Calculated properties

Crystal	Space group	System	Method	Result
Ge5SiN8	Pm	-2.4% biaxial strain in the (001) plane	DFT-PBEsol	computed lowest direct band-gap energy E_dir 2.623 eV
WReS4	-	sheet	DFT-PBEsol	nearest-neighbor distance averaged over all atoms 2.375 Å; thickness between the outermost atoms 3.276 Å; a 5.381 Å; lattice parameter b 6.296 Å; W-site bond length averaged over the 6 nearest neighbours 2.411 Å
VNbO5	Pm	-	DFT-PBE	m_h* (harmonic average over directions) 2.058 m₀
Cu4SnP10	R3m	-	DFT-PBE	cell volume per atom 18.7 Å³ per atom